First-principles data

compound	space group	functional	remark	net moment [μB/atom]
WBi24Sb7Te48	#8	r2SCAN+rVV10	the magnetic order is undecided	0.04
TlCr3S5	C2/m	r2SCAN+rVV10	-	0.00
Ta16Li15NaO48	#2	r2SCANh	-	0.00
Zn8Ta7O28P	#8	r2SCANh	-	0.00